DFT results

When Br2 Cl1 F6 K3 (C2/m) is calculated with DFT (LDA) (remark: doubtful: it includes the strain energy of another functional's geometry), the mixing enthalpy with respect to C2/m KClF2 and C2/m KBrF2 is 1.629 meV per atom.